We ran DFT (r2SCAN) on Ta4Ca3O12F2 in R-3m and found that its elastic shear modulus is 97 GPa and its modulus of elasticity in tension is 239 GPa.

We ran DFT (r2SCAN) on BeAlVO4 in Pnma and found that its elastic shear modulus is 133 GPa and its modulus of elasticity in tension is 334 GPa.

When K8Sr8Sn8HCl39 in P1 is calculated with r2SCAN+rVV10, the elastic shear modulus is 14 GPa and the modulus of elasticity in tension is 35 GPa.

When HgNa2GeS4 in I-4 is calculated with DFT (r2SCAN), the elastic shear modulus is 9 GPa and the modulus of elasticity in tension is 25 GPa.